Simulation summary

PBEsol gives Zr₃CoBi (space group P2₁/m, monoclinic) (remark: without LO-TO splitting) an ω_max(Γ) of 294 cm-1.